1. Ir-Zn-Ga compound IrZnGa (space group P-62m, No. 189): PET-OMAD-S (machine-learned potential) volume 14.4 Å³/atom
2. CdAg<sub>2</sub>GeSeTe<sub>3</sub> (space group Ama2, No. 40): r²SCAN volume 30.8 Å³/atom